Calculated properties

The band of the antisymmetric deformation of CH3 bonded to Si (mixed with the antisymmetric deformation of CH3 bonded to Ru and Si; 2 modes per cell) at the reacting site before the step SiMe3* → SiMe2* + Me* (earlier: SiMe3(NMe2) dissociates at its bond to NMe2) on bare (0001)-oriented Ru (1.0 nm² cell) was studied in rev-vdW-DF2 (remark: not checked against measurements), where its out-of-plane IR intensity per cell equals 0.2 km/mol.